r2SCAN on HSE06 geometries run on α-gallium(III) nitride, P replacing N neighboring Li replacing Ga, charge -1, spin 1/2, about C3v symmetry, nucleus: Ga with 4 N at 1.89 to 1.97 Å, 3.62 Å from the atom with the most spin, mean of 6 alike (remark: the isotropic part lacks core polarization; in a test radical the isotropic part was over 25% off the all-electron value) finished: isotropic hyperfine parameter a(⁶⁹Ga) = -16.4 MHz, axial hyperfine coupling constant b of ⁶⁹Ga (with A∥ = a + 2b) = 0.32 MHz